{"compound": "kesterite Cu2ZnSnSe4", "space_group": "I-4, no. 82", "system": "Cr_Cu (site 1 of 2), on 1 of 8 sublattice sites", "method": "PET-OMat-S (machine-learned potential)", "substitutional energy [eV]": 0.63}
{"compound": "NiAl12", "space_group": "Im-3", "method": "HSE06", "electronic density of states near the Fermi level (within about 0.4 eV) [states/eV per atom]": 0.343}
{"compound": "Ca2Pt2Pd2P3", "space_group": "I-4m2, no. 119", "system": "(100) facet, film thickness 4.1 Å", "method": "HSE06", "remark": "doubtful: it includes the strain energy of another functional's geometry", "surface energy σ [J m⁻²]": 1.26}
{"compound": "ordered Sn0.5Ge0.5Se2", "space_group": "P2/m, no. 10", "system": "free-standing 2D crystal, thickness of 2 layers", "method": "rev-vdW-DF2", "electronic density of states near the Fermi level (within about 0.2 eV) [states/eV per atom]": 0.212}
{"compound": "Hf4FeSi", "space_group": "P4/mcc", "method": "PBEsol", "heat of formation [eV atom⁻¹]": -0.45}
{"compound": "BaAu2InSn", "space_group": "P4/nmm, no. 129", "system": "(110) facet, film thickness 9.8 Å", "method": "PET-MAD-S 1.6 (machine-learned potential)", "surface energy σ [J m⁻²]": 0.64}
{"compound": "MgCdCuZn3O6", "space_group": "P3, no. 143", "method": "SevenNet-0 (machine-learned potential)", "cell volume per atom [Å^3/atom]": 13.0}
{"compound": "Ca2Mn2VO8", "space_group": "C2, no. 5", "method": "r²SCAN+rVV10", "largest local spin magnetic moment μ_spin [μB]": 2.689}
{"compound": "Cd2HgS3", "space_group": "Cm, no. 8", "method": "sX-LDA", "computed largest spacing between adjacent energy levels near the Fermi level [eV]": 1.221, "computed HOMO-LUMO gap [eV]": 1.221}
{"compound": "Ti3Si5C8", "space_group": "P3m1, no. 156", "system": "P_Si (site 1 of 5), 20% P-doped", "method": "AM05", "computed HOMO-LUMO gap [eV]": 0.000}
{"compound": "ordered AlP0.5As0.5", "space_group": "R3, no. 146", "system": "Ge_P (site 1 of 2), on 1 of 8 sublattice sites", "method": "r²SCAN", "unit-cell edge length a [Å]": 9.692, "lattice constant c [Å]": 11.91, "average distance from the dopant site to its 4 nearest neighbors [Å]": 2.507, "change in cell volume per atom [%]": 0.583}
{"compound": "ordered Cd0.6Zn0.4Se", "space_group": "Cm, no. 8", "method": "PBEsol", "Hill-averaged shear modulus GH [GPa]": 19.56, "VRH-averaged elastic modulus E [GPa]": 52.62, "Hill-averaged Poisson ratio": 0.345, "longitudinal wave velocity of the polycrystalline aggregate [km s⁻¹]": 3.845, "transverse elastic wave velocity in the polycrystal [km s⁻¹]": 1.871, "elastic-constant Debye temperature TD [K]": 212.3}
{"compound": "Zr3N2S", "space_group": "P63/mmc, no. 194", "system": "neutral N_i, 48-atom supercell", "method": "r²SCAN", "maximum change in position of a host atom [Å]": 0.527}
{"compound": "Sc4CrCuC4", "space_group": "Cm, no. 8", "method": "PBEsol", "mixing energy relative to Sc2CuC2 and Sc2CrC2 in the C2/m structure [meV atom⁻¹]": -59.75}
{"compound": "K2NbSnO6", "space_group": "Fm-3m, no. 225", "system": "neutral V_Sn, 40-atom supercell", "method": "r²SCAN", "electronic density of states near the Fermi level (within about 0.4 eV) [states/eV per atom]": 0.316}
{"compound": "PtPd2Te6", "space_group": "R-3", "system": "(10-11) surface, 11.3 Å film", "method": "r²SCAN+SOC", "electronic density of states near the Fermi level (within about 0.2 eV) [states/eV per atom]": 0.407}